First-principles data

With PBEsol, we obtain for the (010) surface of Ga4AlAs5 (Cm) (8.1 Å film) a surface energy σ of 0.70 J m-2.